Simulation summary

Lu2S3 (space group #62), lattice parameters set to Bi2S3 values | r²SCAN+D3(BJ) | mean NN distance 2.696 Å | avg. NN distance at the Lu site (7 neighbors) 2.930 Å
Pb6Cd4Se4TeS5 (space group #6) | PBEsol (remark: doubtful: the gap is so narrow that the bands may be inverted) | directional harmonic mean hole mass ⟨1/mh*⟩⁻¹ 0.253 m₀
YPtSiGe (space group #8) | AM05 (remark: doubtful: it includes the strain energy of another functional's geometry) | energy difference ΔE with respect to the C2/m ordered configuration 5.730 meV atom⁻¹
TiRh2Al5 (space group #10) | MACE-MPA-0 (machine-learned potential) (remark: without LO-TO splitting) | highest optical phonon frequency at Γ 314 cm-1
W4Cr9 (space group #166) | HSE06 | computed band gap 0.00 eV
Ti3VO8 (space group #71), lattice parameters set to HfTi3O8 values | PBEsol | computed band gap 0.00 eV
PuAl3 (space group #221) | r2SCAN | enthalpy of formation -0.39 eV per atom [lab value: PuAl3 (phase not stated): formation enthalpy -180.8 kJ/mol]
NiAs-type IrSn, at a pressure of 6 GPa | r²SCAN+rVV10 | computed band gap 0.00 eV